r²SCAN+rVV10 run on K2HfMo3Se6S2 [P-6m2, no. 187] finished: magnetic moment per atom = 0.00 μ_B/atom
r²SCAN run on W3Ni4Pt2 [C2/m, no. 12] finished: compression modulus = 288 GPa
r²SCAN run on Ba2Pd3PtTl2In2 (10-1) surface [C2, no. 5] finished: work function Φ = 3.36 eV
HSE06 run on NaAg16Hg6TcSi8O32 [C2] finished: calculated direct band gap = 1.58 eV
r²SCAN run on La3GaHf5Se3S10 [C2/m] finished: formation enthalpy = -1.89 eV per atom
r²SCAN run on Mo5As2P4 [P-6m2, no. 187] finished: atomic volume = 15.5 A^3/atom
r²SCAN run on LaMoSbO6 [Pnna, no. 52] finished: ρ_calc = 5.66 g/cc, ΔE vs. competing phases = 42 meV atom⁻¹, cohesive energy = 5.68 eV per atom
r²SCAN run on BaSr2Cu2Sc2O5Te2 [I4/mmm] finished: atomic volume = 17.6 A^3/atom
r²SCAN+rVV10 run on NH4Mo5S10·2NH3 [Pm] (remark: the magnetic order is undecided) finished: largest local moment = 0.06 μ_B, μ_0M = 0.01 T, modulus of the electron spin polarization P(E_F) = 19 %
r²SCAN+U run on Mn5O8 [Pmn21] finished: formation enthalpy = -1.97 eV per atom
r²SCAN run on Re5Ge3 [I4/mcm, no. 140] finished: formation enthalpy = 0.38 eV per atom
HSE06 run on TiSi2O6 [C2/c, no. 15] finished: calculated band gap E_g = 5.22 eV